Computed values

Formula; Symmetry; Theory; Result
monoclinic CaSeO3; P21/c; r2SCAN+rVV10 shifted to the HSE06 gap; "refractive index at long wavelengths 1.74; electronic permittivity 3.03; refractive index at 589 nm 1.76; birefringence at long wavelengths 0.121; birefringence at 589 nm 0.128; Abbe number 43"
orthorhombic Y4RhPt3; Pmm2; DFT-r2SCAN; "absorption of a small sphere in water (400 to 700 nm) 15 μm²/μm³; absorption of a small sphere in water (700 to 1350 nm) 6.5 μm²/μm³"